Calculated properties

r²SCAN on r²SCAN+rVV10 geometries run on uncovered (111) face of rhodium, surface Rh atom (bonded to 9 Rh, and to Cl of the adsorbate; level with the adsorbate-free surface's top heavy atom; one of 6 alike) beside reacted WCl6 (split into Cl5W (on Rh) and Cl (on Rh)), surface coverage 1.01 nm⁻² (remark: other products may be lower) finished: Bader charge of Rh (ground state) = 0.10 e, Bader charge of Rh (with the core hole, counting its charge) = -0.03 e, range of the initial-state Rh 3d5/2 shifts over the like atoms (highest less lowest) = 0.28 eV
GGA-PBEsol run on monoclinic (P21/c) HfO2 with Sc on 18.8% of the cation sites and compensating vacancies on 4.69% of the O sites, stress-free, one quasi-random Hf26Sc6O61 cell finished: mean static permittivity (at fixed strain) = 17.4, lowest principal static permittivity (at fixed strain) = 15.0, middle principal static permittivity (at fixed strain) = 17.9, highest principal static permittivity (at fixed strain) = 19.3
r²SCAN-D4/SMD//B3LYP-D4 with no outer waters run on aqueous conversion of [Bi(C2H8NO)(OH)(H2O)5]³⁺ (distorted pentagonal bipyramidal, singlet, ligand bound by 1 alcohol OH, protonated at amine N and coordinated alcohol O) to [Bi(C2H7NO)(H2O)6]³⁺ (dodecahedral, singlet, ligand bound by 1 alcohol OH and 1 amine N, protonated at coordinated alcohol O), balanced by liquid water; ligand, in any protonation state: ethanolamine (remark: not checked against measurements) finished: standard Gibbs energy change at 25 °C = -2.3 kJ/mol
r²SCAN+rVV10 run on amorphous SiO2 with 2.1 OSiMe3 and 2.1 OH per nm², etch step (*O)3Si(OH) + HF(g) → (*O)2SiF(OH) + *OH (HF breaking the Si-O back bond), at the Si that starts bonded to O at 1.60, O at 1.61, O at 1.62 and O at 1.65 Å, whose 1.60 Å bond breaks, 1.45 nm² cell (remark: one patch of a glass that a learned potential made; one site of one small amorphous model; charges from the smooth valence density) finished: total Bader charge of the atoms that came from the gas (at the transition state) = -0.12 e, total Bader charge of the atoms that came from the gas (with the products adsorbed) = -0.19 e
optB88-vdW//rev-vdW-DF2 run on the reaction 3 Mo(PF3)6(g) + 2 SiHCl3(g) → Mo3Si(s) + SiCl4(g) + 18 PF3(g) + 2 HCl(g) (remark: this method missed its lab check, putting depositions too far uphill) finished: electronic reaction energy = 10.01 eV, reaction free energy with each gas at 1 bar (200 °C) = -3.70 eV, reaction free energy with each gas at 1 bar (300 °C) = -6.28 eV, reaction free energy with each gas at 1 bar (400 °C) = -8.81 eV
RPBE run on Σ29 [001](730) STGB in FCC Ir (remark: the same calculation in r2SCAN missed its lab check) finished: grain boundary energy = 1.698 J/m²
r²SCAN+rVV10 run on a free-standing (110) film of 8 cation layers cut from monoclinic (P21/c) HfO2, with 1 × (O replaced by NH) on each face per 38 Å² cell (remark: not checked against measurements; sensitive to the arrangement of H; the k-mesh can miss a band edge) finished: ionisation energy (mean of both faces) = 5.47 eV, electron affinity (mean of both faces) = 1.49 eV, calculated band gap (counting any surface states) = 3.98 eV
r²SCAN+rVV10 on rescaled rev-vdW-DF2 geometries run on Hf incorporated at one Si lattice site in the uppermost plane of the Si-terminated (111) facet of C54 TiSi2, a < b < c setting, Hf relaxes off-site (remark: the same calculation in rev-vdW-DF2 missed its lab check on pure metals; the clean surface is partly reconstructed) finished: substitution energy (Hf taken from solid Hf, Si returned to solid Si) = 1.22 eV, segregation energy (from the like site 4.4 Å deep, negative if this site is favored) = 0.02 eV
r²SCAN+rVV10//rev-vdW-DF2 run on surface reaction Mo(NH)Br2(ads) + H(ads) → Mo(NH)Br(ads) + HBr(ads) on Mo/N-terminated β-Mo2N(001) (remark: the same calculation in rev-vdW-DF2 missed its lab check; close to its periodic image, so may depend on the cell's size; probably too high; no saddle, and the path may rise further) finished: energy of the proposed path's top above the separately adsorbed reactants = 2.33 eV
ωB97X-D3(BJ) run on gaseous ZnMe(NCO)⁻, doublet, anion of: (isocyanato)(methyl)zinc finished: Hirshfeld charge on the Zn atom = 0.05 e, Hirshfeld charge on the methyl ligand = -0.40 e, Hirshfeld charge on the isocyanato ligand = -0.65 e, Hirshfeld spin population on the Zn atom = 0.75, Hirshfeld spin population on the methyl ligand = 0.16, Hirshfeld spin population on the isocyanato ligand = 0.09
LAK on r²SCAN geometries run on InGaZnO4 quenched into the amorphous state at 270 K ps⁻¹, O atom (neighbours Ga at 1.83 Å (which has 5 O), Zn at 1.90 Å (4 O), Zn at 1.94 Å (4 O); 3.6 Å from the defect) at an O vacancy holding one H (charge +1; as H on metal; the missing O was bonded to 2 In and 2 Ga; nearest metals Ga at 1.9 Å, In at 2.2 Å, Ga at 2.6 Å, In at 2.8 Å and In at 3.5 Å) (remark: such values missed their lab check; a learned potential made the glass) finished: quadrupole coupling C_Q of ¹⁷O = 4.23 MHz, field-gradient asymmetry η = 0.65
GGA-PBEsol run on H4Li4Rh (space group I4/m), relaxed using the r2SCAN functional finished: ballistic conductance per area (across the (001) plane) = 0.421 ×10¹⁵ S/m², ballistic conductance per area (across the (100) plane) = 0.341 ×10¹⁵ S/m², ballistic conductance per area (across the (110) plane) = 0.331 ×10¹⁵ S/m², ballistic conductance per area (across the (101) plane) = 0.422 ×10¹⁵ S/m², ballistic conductance per area (across the (111) plane) = 0.411 ×10¹⁵ S/m²
scalar-relativistic r²SCAN run on isolated neutral Si–Zr atom pair, minimum-energy electronic state among those found finished: energy of the next electron configuration found above the lowest (1.4 Å apart) = 0.13 eV, energy of the next electron configuration found above the lowest (1.5 Å apart) = 0.05 eV, energy of the next electron configuration found above the lowest (1.6 Å apart) = 0.17 eV, energy of the next electron configuration found above the lowest (1.8 Å apart) = 0.58 eV, energy of the next electron configuration found above the lowest (2 Å apart) = 0.55 eV, energy of the next electron configuration found above the lowest (2.2 Å apart) = 0.02 eV
transition-state theory on optB88-vdW//r²SCAN+rVV10 run on clean (110) facet of W, reaction Mo(C6H6)2 → C12H11Mo* + H* (by C-H scission) at a full inhibitor layer of (dimethylamino)trimethylsilane (bound by SiMe3(NMe2) → SiC5H14N* + ½ H2; 2.0 per nm²), in-plane cell area 1.48 nm², pressure of the gas 10 Pa (remark: not checked against measurements; a structure isn't fully relaxed; no path to this product was searched; the inhibitors move aside, over an unknown barrier; with estimated vibrations) finished: log10 of the net rate per site in s⁻¹, ignoring competing reactions (150 °C) = -12.1, log10 of the net rate per site in s⁻¹, ignoring competing reactions (250 °C) = -9.9, log10 of the net rate per site in s⁻¹, ignoring competing reactions (350 °C) = -8.4
scalar-relativistic ωB97M-V run on isolated neutral K–Tc atom pair, lowest state found, classical two-body scattering using the repulsive portion of V(R), COM collision energy (remark: not checked against measurements) finished: momentum-transfer cross section (at 100 eV) = 3.97 Å², momentum-transfer cross section (at 300 eV) = 2.42 Å², momentum-transfer cross section (at 1000 eV) = 1.29 Å², momentum-transfer cross section (at 3000 eV) = 0.630 Å²
r²SCAN+rVV10 run on Si(111) with one F bonded to every outermost Si atom, etch step (*Si)3Si• + HF(g) → (*Si)3SiF + H(g) (the dangling bond taking F from HF), 1.15 nm² slab cell (remark: not checked against measurements) finished: reaction energy (from the separated reactants to the separated products) = 0.23 eV
B2GP-PLYP-D3(BJ)//ωB97X-D3(BJ) run on gas-phase dissociation InMe2(OMe) → InMe2 + OCH3 (remark: not checked against measurements) finished: bond dissociation energy at 0 K = 3.40 eV
r²SCAN + a Boltzmann size-effect model run on CrB-type CaSi (space group Cmcm), (111) top surface, current along [1-10], single crystal with fully diffuse surfaces (remark: not checked against measurements; its bulk resistivity comes from a calculation that missed its lab check) finished: square-wire resistivity at 295 K (5 nm wide) = 186 μΩ cm, square-wire resistivity at 295 K (10 nm wide) = 123 μΩ cm, square-wire resistivity at 295 K (20 nm wide) = 90.7 μΩ cm
ωB97M-V/SMD//B3LYP-D4 run on third transition state in the aqueous cleavage of the Si-C bond of SiF3-CH3 (a cluster model of a low-k organosilicate) by NH2O⁻, 3 further explicit waters, etchant at 1 mol/L, associative path; at this point: Si-C breaks and H transfer finished: Si-C Wiberg bond order (bond to the leaving group) = 0.35, intrinsic atomic orbital charge on the central Si = 1.89 e, intrinsic atomic orbital charge on the leaving C = -0.92 e
harmonic transition-state theory on RPBE//rev-vdW-DF2 run on elementary step Si2H6_ad → 2 SiH3_ad on Mo(110) with a Br precoverage of 3.6 × 10¹⁴ atoms/cm², slab cell with a surface area of 1.12 nm² (remark: it may split as it lands; only an estimate, as no saddle converged; further bonds break past the saddle) finished: log10 of the forward rate constant in s⁻¹ (200 °C) = 11.0, log10 of the forward rate constant in s⁻¹ (300 °C) = 11.1, log10 of the forward rate constant in s⁻¹ (400 °C) = 11.2
LAK on r²SCAN geometries run on a-InGaZnO (In:Ga:Zn = 5:1:6), O atom (bonded to 1 In and 3 Zn; 3.06 Å from the defect) at an O vacancy (charge +2; the missing O was bonded to 1 In, 1 Ga and 2 Zn; nearest metals Zn at 2.0 Å, Ga at 2.1 Å, In at 2.3 Å, Zn at 2.8 Å and Zn at 3.0 Å) (remark: such values missed their lab check; a learned potential made the glass) finished: quadrupole coupling C_Q of ¹⁷O = 1.48 MHz
CCSD(T)//ωB97X-D3(BJ) run on gas-phase dissociative electron attachment e⁻ + AlMe2Cl → AlMe2 + Cl⁻ (remark: not checked against measurements) finished: thermochemical threshold energy at 0 K = 1.76 eV
ωB97M-V//ωB97X-D3(BJ) run on reaction Ni(CO)2(N2)⁺(g) → Ni(CO)(N2)(g) + CO⁺(g) (remark: not checked against measurements; far from the other functionals; the double hybrid and the other functionals disagree) finished: dissociation energy at 0 K = 8.17 eV
r2SCAN meta-GGA run on amorphous In-Zn mixed oxide with a molar In-to-Zn ratio of 1:5, Zn atom (with a share of the trapped electrons; neighbours O at 2.01, 2.05 and 2.21 Å; nearest metal Zn at 2.68 Å; 2.54 Å from the defect) at interstitial H (charge -1; as a hydroxyl; nearest metals In at 2.3 Å, Zn at 2.4 Å, Zn at 2.5 Å, Zn at 2.5 Å and Zn at 2.6 Å) (remark: not checked against measurements; a learned potential made the glass; metals trap two of the electrons, and in HSE06 such forms are almost never as stable as charge +1; without the cell's charged background, about 0.2 eV higher per unit of positive charge; with the core hole its sign may differ) finished: initial-state Zn 1s binding-energy shift (relative to its element's mean in the defect-free film) = 1.14 eV, initial-state Zn 1s binding-energy shift (relative to the same atom without the defect) = 0.19 eV
r²SCAN-D4/SMD//B3LYP-D4 run on the aqueous oxidation of the Si-Si bond of Si(SiH3)(OH)2-SiH3 (a cluster model of silicon) by H2O2 with HF, 3 further explicit waters, etchant at 1 mol/L, its parts already together, an alternative to the lowest path found, multistep oxidation (remark: this method missed its lab check) finished: Gibbs energy barrier at 25 °C (largest rise from the reactants or any minimum reached first) = 67.6 kJ/mol
DD-r²SCAN run on 4H-carborundum (space group P63mc), V_C-Cl_C, hh configuration (hexagonal C site + hexagonal C site), total magnetic moment 1 μB for q = +2 and 0 μB for q = +1, metastable configuration for q = +2 finished: transition level above valence band (+2/+1) = 1.43 eV, transition level below conduction band (+2/+1) = 2.07 eV
PBE0-D3(BJ)//ωB97X-D3(BJ) run on gas-phase dissociative electron attachment e⁻ + MeOCH2CH2OMe → CH2OMe⁻ (rearranged) + CH2OMe, parent molecule: 1,2-dimethoxyethane (remark: not checked against measurements) finished: thermochemical threshold energy at 0 K = 1.62 eV
RPBE//rev-vdW-DF2 run on Ti(HI)NI2 adsorbed on the N/Ti-terminated TiN(100) surface (remark: the same calculation in rev-vdW-DF2 missed its lab check; a bond is so stretched that an adsorbate may be little more than its pieces) finished: formation energy (against Ti(s), HI(g), NH3(g) and H2(g)) = -3.21 eV
scalar-relativistic MP2 run on isolated neutral F–Se atom pair, lowest electronic state found, head-on collision, vs. center-of-mass energy (remark: not checked against measurements) finished: distance of closest approach (at 1 eV) = 1.351 Å, distance of closest approach (at 3 eV) = 1.301 Å, distance of closest approach (at 10 eV) = 1.190 Å, distance of closest approach (at 30 eV) = 1.040 Å, distance of closest approach (at 100 eV) = 0.840 Å, distance of closest approach (at 300 eV) = 0.636 Å
rev-vdW-DF2 on r²SCAN+rVV10 geometries run on non-crystalline SiCN hydrogenated to 39 at.% H (cell formula Si36N22C28H54), reaction Si-H + HF → Si-F + H2 of one molecule with one Si-H bond, Si–H 1.5 Å, one bond taken as typical, target Si bearing 1 H, 1 N and 2 C, outgoing H linked to 1 Si (remark: the same calculation in r2SCAN+rVV10 missed its lab check on reaction energies; the glass is a bond-switching model) finished: reaction energy (from the free gas and the empty glass, with the by-product removed to the gas, negative if favourable) = -1.44 eV
DD-RSH-CAM run on zinc-blende GaP (space group F-43m), interstitial Fe (remark: a lower state may be missing; a less sure level; this method missed its lab check on levels) finished: emission width at 300 K (electron capture at charge +2) = 0.22 eV
GGA-PBEsol run on Te impurity at the Σ5 (310)[001] symmetric tilt grain boundary in face-centered cubic Cu, A = 0.81 nm² per solute (remark: the same calculation in r2SCAN missed its lab check) finished: segregation energy from a substitutional site in bulk Cu (negative if bound) (most stable site) = -1.18 eV